Calculated properties

Calculations on intact adsorbed HfI4 on surface-hydroxylated m-ZrO₂(1̄11) (4.5 OH_br/nm²) (surface concentration Γ = 0.75 nm⁻²) with r2SCAN on r2SCAN+rVV10 geometries (remark: a bond of the surface opens) yield a vacuum level with the adsorbate relative to that of the adsorbate-free surface of 1.40 eV.
With r2SCAN on r2SCAN+rVV10 geometries, we obtain for intact adsorbed Hf(NEt2)4 on a-Al₂O₃ functionalized with OH at 7.2 groups/nm² (surface concentration Γ = 0.45 nm⁻²) (remark: one small patch, and a learned potential made the glass; the surface is metastable, as it has a lower form; at best metastable, as a reacted form is lower) a vacuum level with the adsorbate relative to that of the adsorbate-free surface of 0.24 eV.
With r2SCAN on r2SCAN+rVV10 geometries, we obtain for intact adsorbed Si2H6 on F-terminated amorphous HfO₂ (6.7 F nm⁻²) (surface concentration Γ = 0.84 nm⁻²) (remark: one small patch, and a learned potential made the glass; the surface is metastable, as it has a lower form) a vacuum level with the adsorbate relative to that of the adsorbate-free surface of -0.49 eV.
Calculations on reacted BCl3 (split into CH3BCl2 (with CH3 from the slab, with no bond to the surface) and Cl (on Si)) on amorphous SiO2 with 2.1 OSiMe3 and 2.1 OH per nm² (coverage 0.69 per nm²) with r2SCAN on r2SCAN+rVV10 geometries (remark: one small patch, and a learned potential made the glass; the surface is metastable, as it has a lower form; other products may be lower) yield a vacuum level with the adsorbate relative to that of the adsorbate-free surface of 0.23 eV.
With r2SCAN on r2SCAN+rVV10 geometries, we obtain for the adsorbed product of the step NH3 → NH2* + H* (NH3 dissociates at a bond to H) on bare GaAs(110) (coverage 0.74 per nm²) (remark: the product may have lower forms) a vacuum level with the adsorbate relative to that of the adsorbate-free surface of 0.04 eV.